Simulation summary

With r2SCAN+rVV10, we obtain for trigonal Rb$_{2}$CmBr$_{6}$ (P$\bar{3}$m1) a formation energy with SOC of -1.745 eV atom⁻¹ and a N(E$_{F}$) with SOC of 0.60 per eV per atom.
With r2SCAN, we obtain for orthorhombic Cs$_{2}$CmNb$_{2}$O$_{7}$ (Cmcm) a formation energy with SOC of -2.804 eV atom⁻¹ and a N(E$_{F}$) with SOC of 0.08 per eV per atom.
Calculations on CmAs (Fm-3m) with r2SCAN+rVV10 yield a formation energy with SOC of -1.609 eV atom⁻¹ and a N(E$_{F}$) with SOC of 0.10 per eV per atom.